DFT results

CaF₂ (Fm3̄m), Nb_{Ca} defect
functional: HSE06
Nb–F nearest-neighbour bond length for charge +3: 1.96 Å
distance of the Nb atom from the lattice site, charge +3: 0.01 Å
Nb–F nearest-neighbour bond length for charge +2: 2.06 Å
distance of the Nb atom from the lattice site, charge +2: 0.02 Å
Nb–F nearest-neighbour bond length for charge +1: 2.20 Å
distance of the Nb atom from the lattice site, charge +1: 0.00 Å